Simulation summary

Q: What does r2SCAN meta-GGA give for ZrTe₂ (zirconium ditelluride) [Pnma]?
A: The V/N is 29.8 A^3/atom.